InBN2 (space group P3m1, No. 156) was studied in PET-OMat-S (machine-learned potential), where its energy of formation equals 0.15 eV/atom. Within rev-vdW-DF2, In2SeS (space group Pm, No. 6) is found to have an energy of formation of -0.54 eV/atom. CoZnO2 (space group Cm, No. 8) was studied in revPBE (remark: doubtful: it includes the strain energy of another functional's geometry), where its energy of formation equals -0.89 eV/atom. MgZn2Te3 (space group P3m1, No. 156) was studied in SevenNet-l3i5 (machine-learned potential), where its energy of formation equals -0.61 eV/atom. Within DFT-r2SCAN, NiVO3 (space group Cmcm, No. 63) is found to have an energy of formation of -2.02 eV/atom. MoPI (space group P-6m2) was studied in optB88-vdW, where its energy of formation equals -0.01 eV/atom. Rh5PtB6 (space group R32, No. 155) was studied in DFT-PBE (remark: doubtful: it includes the strain energy of another functional's geometry), where its energy of formation equals -0.30 eV/atom. Within revPBE, Ge2HfN4 (space group R3m, No. 160) (remark: doubtful: it includes the strain energy of another functional's geometry) is found to have an energy of formation of -0.35 eV/atom. Within DFT-PBE, V3Ru2Rh3 (space group Pbam, No. 55) is found to have an energy of formation of -0.29 eV/atom. Within SevenNet-0 (machine-learned potential), Sr6CN2Se (space group P4/mmm) is found to have an energy of formation of -0.35 eV/atom. Within PBE+D3(BJ), Ta4SSe7 (space group P3m1, No. 156) is found to have an energy of formation of -0.85 eV/atom. BaMgF4 (space group R-3m, No. 166) was studied in PET-MAD-S 1.6 (machine-learned potential), where its energy of formation equals -3.80 eV/atom. SrCaSn2O6 (space group Fm-3m) was studied in DFT (LDA) (remark: doubtful: it includes the strain energy of another functional's geometry), where its energy of formation equals -2.46 eV/atom. Within DFT-PBEsol, TiCoNi2Al2 (space group Amm2, No. 38) is found to have an energy of formation of -0.56 eV/atom. α-Si3N4 was studied in DFT-r2SCAN (remark: doubtful: it includes the strain energy of another functional's geometry), where its energy of formation equals -1.32 eV/atom. Experiment gives it a formation enthalpy of -828.9 kJ/mol (α). Within rSCAN, GaAlAsSb (space group P3m1, No. 156) (remark: doubtful: it includes the strain energy of another functional's geometry) is found to have an energy of formation of -0.38 eV/atom. Within rSCAN, fluorite-type SiO2 is found to have an energy of formation of -1.74 eV/atom. In experiments on SiO2 (α quartz, P3121), the formation enthalpy is -911 kJ/mol (298.15 K). Within rVV10, SnCdO2 (space group P4mm, No. 99) is found to have an energy of formation of -1.14 eV/atom. Within DFT (LDA), CuAlAsCl (space group R3m, No. 160) is found to have an energy of formation of -0.37 eV/atom. Within revPBE, MgZnSi2O6 (space group Cm, No. 8) (remark: doubtful: it includes the strain energy of another functional's geometry) is found to have an energy of formation of -2.22 eV/atom. Within PBE+U, V3AgO6 (space group P2, No. 3) is found to have an energy of formation of -2.11 eV/atom. LiBiS3 (space group R-3c, No. 167) was studied in SevenNet-l3i5 (machine-learned potential) (remark: doubtful: it relaxed to a cell whose proportions differ from the given one's by over 8%), where its energy of formation equals -0.20 eV/atom. Within DFT-PBEsol, rhombohedral LaGaO3 (space group R-3c, No. 167) is found to have an energy of formation of -2.81 eV/atom. Within SCAN, Mg2SeTe (space group R3m) is found to have an energy of formation of -1.19 eV/atom. Within DFT-PBE, TaTi3Si3Ge (space group Pmm2, No. 25) (remark: doubtful: it includes the strain energy of another functional's geometry) is found to have an energy of formation of -0.42 eV/atom. Within optB86b-vdW, HfGe2SiO8 (space group Cmm2, No. 35) (remark: doubtful: it includes the strain energy of another functional's geometry) is found to have an energy of formation of -2.48 eV/atom. Within rev-vdW-DF2, 6H-SiC (space group P6_3mc, No. 186) is found to have an energy of formation of -0.29 eV/atom. Measurements on it find a formation enthalpy of -65.2 kJ/mol (6H, 298 K). Sr4Bi2O (space group I4/mmm, No. 139) was studied in DFT-PBE, where its energy of formation equals -1.49 eV/atom. Within DFT-PBEsol, Ti2NbCN2 (space group Imm2, No. 44) is found to have an energy of formation of -1.46 eV/atom. Within DFT-PBE, Sn4SSeTe2 (space group C2/m, No. 12) is found to have an energy of formation of -0.34 eV/atom. Within DFT-PBEsol, MgZnO2 (space group Imma, No. 74) is found to have an energy of formation of -2.11 eV/atom. Within DFT-PBEsol, vacancy-ordered double perovskite Cs2SnCl6 is found to have an energy of formation of -1.62 eV/atom.